* rhombohedral BaGdO₃ (space group #167): r2SCAN meta-GGA spin wave stiffness D 247 meV Å², exchange stiffness constant 7.1 pJ/m
* rhombohedral Sr₂MgSbO₆ (space group #148): r2SCAN meta-GGA spin wave stiffness D 564 meV Å², exchange stiffness constant 1.8 pJ/m
* monoclinic Sr₂RuTaO₆ (space group #12): r2SCAN meta-GGA spin wave stiffness D 826 meV Å², exchange stiffness constant 2.6 pJ/m
* tetragonal V₅CrMn₄ (space group #123): r2SCAN meta-GGA (remark: may be wrong, to judge by measurements) spin wave stiffness D 14300 meV Å², exchange stiffness constant 54 pJ/m
* monoclinic CsCr₂SnO₈ (space group #12): r2SCAN meta-GGA spin wave stiffness D 114 meV Å², exchange stiffness constant 0.22 pJ/m
* cubic VCr₂Ru (space group #216): r2SCAN meta-GGA spin wave stiffness D 6860 meV Å², exchange stiffness constant 53 pJ/m
* tetragonal bilayer strontium ruthenate (space group #139): r2SCAN meta-GGA spin wave stiffness D 154 meV Å², exchange stiffness constant 1.6 pJ/m
* InAlRuO6 (space group P-31c): r2SCAN meta-GGA spin wave stiffness D 266 meV Å², exchange stiffness constant 2.2 pJ/m
* CaVRh2 (space group P4/mmm): r2SCAN meta-GGA spin wave stiffness D 785 meV Å², exchange stiffness constant 3.7 pJ/m
* Ba2YIrO6 (space group Fm-3m): r2SCAN meta-GGA spin wave stiffness D 399 meV Å², exchange stiffness constant 2.2 pJ/m
* cubic LaScZn₂ (space group #225): r2SCAN meta-GGA spin wave stiffness D 279 meV Å², exchange stiffness constant 0.49 pJ/m
* orthorhombic Cr₃Ir₅ (space group #38): r2SCAN meta-GGA spin wave stiffness D 5640 meV Å², exchange stiffness constant 23 pJ/m
* Y2WCrC3 (space group Cm): r2SCAN meta-GGA spin wave stiffness D 440 meV Å², exchange stiffness constant 1.6 pJ/m
* trigonal YScRuO₆ (space group #163): r2SCAN meta-GGA spin wave stiffness D 248 meV Å², exchange stiffness constant 1.8 pJ/m
* rhombohedral Cu₂RuCl₆ (space group #148): r2SCAN meta-GGA spin wave stiffness D 280 meV Å², exchange stiffness constant 1.2 pJ/m
* trigonal CuIrTeO₆ (space group #163): r2SCAN meta-GGA spin wave stiffness D 512 meV Å², exchange stiffness constant 4.1 pJ/m